DFT results

With BEEF-vdW, we obtain for Al2B4N3As3 (Amm2) a heat of formation of -0.09 eV per atom.
With DFT-r2SCAN, we obtain for AlTlAgNaS4 (I-4, No. 82) an average electron effective mass of 0.32 mₑ.
Calculations on BaHfAsPO8 (Cm) (+1.6% biaxial strain in the (100) plane) with PET-OMat-S (machine-learned potential) yield an E(ε) − E(0) of 3.419 meV atom⁻¹ and a direction-averaged in-plane stress σip (positive for tension) of 2.115 GPa.
Calculations on C12H11Cl3CoN6 (P-1, No. 2) (at 3 GPa) with HSE06+D3(BJ) yield a highest spin moment of any atom of 2.616 μ_B.
Calculations on SrRaSTe (R3m, No. 160) with r2SCAN+rVV10 yield a calculated direct gap Eg,dir of 2.462 eV.
Calculations on NiIrMo2Si2 (F-43m, No. 216) (at 8 GPa) with TPSS yield a density of states within about 0.4 eV of the Fermi energy of 0.906 states/eV per atom.
Calculations on Al3AgPr (I4mm, No. 107) with PET-OMat-S (machine-learned potential) yield a V/N of 20.8 Å3/atom.
With DFT (LDA), we obtain for CIAs (Pmmn, No. 59) an average electron effective mass of 0.82 mₑ.
With DFT-r2SCAN, we obtain for Al3La4 (R-3, No. 148) a crystal density of 5.287 g/cm3, a mean nearest-neighbour (NN) spacing of 3.099 Å, a lattice parameter along the a axis of 14.32 Å, a c lattice constant of 6.755 Å and a mean bond length between the Al site and its 14 nearest neighbours of 3.606 Å.
Calculations on MnFe4Pt3 (Pm) with DFT-r2SCAN yield a calculated band gap of 0.00 eV.
With PET-OMAD-S+D3(BJ) (machine-learned potential), we obtain for WSeTe (P-3m1) (C2/m order with 10% unlike pairs) a V/N of 20.9 Å3/atom.
Calculations on RuTa7 (I4/mmm, No. 139) with HISS yield a density of states within about 0.2 eV of the Fermi energy of 0.648 states/eV per atom.